First-principles data

- isolated system of one neutral zinc atom and one neutral hafnium atom, lowest potential curve found, separated-atom asymptote set to zero: scalar-relativistic PBE0 (remark: not checked against measurements; lacks spin-orbit coupling, which matters here) interatomic potential at 1.6 Å 12.51 eV, interatomic potential at 1.8 Å 5.865 eV, interatomic potential at 2 Å 2.492 eV, interatomic potential at 2.2 Å 0.812 eV, interatomic potential at 2.4 Å 0.041 eV, interatomic potential at 2.6 Å -0.263 eV
- transition state of the gas-phase oxidative addition WCp2 + CH4 → WH(CH3)Cp2, step 2 of the 2-step path with 2S+1 = 1: ωB97X-D3(BJ) r(C–H) of the scissile bond 1.30 Å, Mayer bond order of the C–H bond broken in the reaction 0.51, W-C bond distance (bond that forms during the reaction) 2.44 Å, Mayer bond order of the W–C bond formed in the reaction 0.46, W-H bond distance (bond that forms during the reaction) 1.79 Å, Mayer bond order of the W–H bond formed in the reaction 0.44
- amorphous SiO2 with 4.1 OH per nm², band of the Si-H stretch of SiH3 bonded to O (the higher in wavenumber of 2 such; 2 modes per cell) at the reacting site after the step O-H* + SiH3(NiPr2) → O-SiH3* + HNiPr2, 1.5 nm² cell: rev-vdW-DF2 (remark: not checked against measurements; one small patch, and a learned potential made the glass; the product may have lower forms) I_IR per cell (E ⊥ surface) 57 km/mol
- breakdown of CH3NH2 already adsorbed on Al/Rh-terminated RhAl(110) into CH3* and NH2*: rev-vdW-DF2 C-N bond length in the transition state (breaking bond) 2.12 Å, rigid-slab imaginary frequency at the first-order saddle point, given as a positive number 516 cm^-1, net Bader charge on the adsorbate in the activated complex -0.51 e, zero-point vibrational energy correction to the forward reaction barrier -0.22 eV
- CH2CNHCH2 adsorbed on Ni(111): RPBE//rev-vdW-DF2 (remark: the same calculation in rev-vdW-DF2 missed its lab check) ΔE_f (vs. CH4(g), NH3(g), H2(g)) 4.91 eV
- inward C diffusion at Rh(111), 1.8 carbon atoms nm⁻², surface to subsurface (depth ≤ 2.15 Å), most stable site in each region: rev-vdW-DF2 ZPE-uncorrected overall barrier 1.11 eV, ΔE_ZPE (transition state minus initial state) -0.01 eV, prefactor of the rate constant at 300 °C 7.1e+12 s⁻¹
- Al(CH3)2Cl2 on Al-terminated Al3Ta(110): RPBE//rev-vdW-DF2 (remark: the same calculation in rev-vdW-DF2 missed its lab check) formation energy (reference phases: Al(s), CH4(g), HCl(g), H2(g)) -1.71 eV
- tetragonal P4mm BaTiO3(001) ferroelectric capacitor with Ag(001) electrodes under short-circuit boundary conditions, 16 cation planes thick, ending in TiO2 below and BaO above, fcc Ag strained to fit the film, abrupt single-domain model, polarized toward the top interface, planes counted from the interface that the polarization points away from: r2SCAN+rVV10 (remark: not checked against measurements) polar cation–anion offset (out of plane, cation plane no. 7) 0.14 Å, polar cation–anion offset (out of plane, cation plane no. 8) 0.13 Å, polar cation–anion offset (out of plane, cation plane no. 9) 0.14 Å, polar cation–anion offset (out of plane, cation plane no. 10) 0.12 Å, polar cation–anion offset (out of plane, cation plane no. 11) 0.14 Å, polar cation–anion offset (out of plane, cation plane no. 12) 0.12 Å